With LDA, we obtain for Ga1 Sb1 Se2 Te1 in R3m, No. 160 a cell volume per atom of 24 Å³/atom.
Calculations on Ag1 Cu1 S2 in P2_1/c, No. 14 with PBE yield a cell volume per atom of 20 Å³/atom.
With MACE-MPA-0 (machine-learned potential), we obtain for Mn3 Se1 Te2 in P-3m1, No. 164 a cell volume per atom of 23 Å³/atom.
Calculations on Au1 Br3 Cs1 Cu1 in Ama2, No. 40 with WC yield a cell volume per atom of 29 Å³/atom.